formula, symmetry, theory, remark, enthalpy of mixing ΔH_mix from the I41/amd end members BaAg2O2 and SrAg2O2 [meV atom⁻¹]
BaSrAg4O4, I-4m2, PBE+D3(BJ), doubtful: it includes the strain energy of another functional's geometry, 6.414